We ran PET-OMAD-S (machine-learned potential) on HfNi₄ScSi₄ (Cmmm) and found that its bulk modulus B0 is 162 GPa.
When HfNb₅ (Cmmm) is calculated with r2SCAN meta-GGA, the bulk modulus B0 is 157 GPa.
We ran HSE06+D3(BJ) on Br₃ClSr₄Te₂ (Cm) and found that its bulk modulus B0 is 33 GPa.
When CdSb2 (I4122) is calculated with SG4, the bulk modulus B0 is 37 GPa.
We ran PET-OMAD-S (machine-learned potential) on AsKLi₆O₆ (R3̄m) and found that its bulk modulus B0 is 93 GPa.
We ran MACE-MPA-0 (machine-learned potential) on ordered W₀.₅Mo₀.₅Pt (Pmm2) and found that its bulk modulus B0 is 310 GPa.
We ran SevenNet-l3i5 (machine-learned potential) on Fe₅Mn₃ (R32) (remark: doubtful: it relaxed to a cell whose proportions differ from the given one's by over 8%) and found that its bulk modulus B0 is 145 GPa.
When IrRbSe₂ (R3m) is calculated with DFT (PBEsol), the bulk modulus B0 is 63 GPa.
We ran PET-MAD-S 1.6+D3(BJ) (machine-learned potential) on Mg2PbGeP2As2 (C2) and found that its bulk modulus B0 is 57 GPa.
When BaMoF6 (R-3) is calculated with DFT (PBEsol), the bulk modulus B0 is 27 GPa.
When GaNbPt (F4̄3m) is calculated with DFT (PBEsol), the bulk modulus B0 is 183 GPa.
When AgPd₂Zn (P4/mmm) is calculated with HSE03, the bulk modulus B0 is 129 GPa.
When GaMgRhTi (F4̄3m) is calculated with PET-OMAD-S+D3(BJ) (machine-learned potential), the bulk modulus B0 is 145 GPa.
When Sr2Ir2ZnCd3 (Pm) is calculated with MACE-MPA-0 (machine-learned potential), the bulk modulus B0 is 50 GPa.
When CdI2Cl (C2) is calculated with DFT (PBEsol), the bulk modulus B0 is 5 GPa.
We ran PET-OMAD-S (machine-learned potential) on C₂SiTi (P3m1) and found that its bulk modulus B0 is 180 GPa.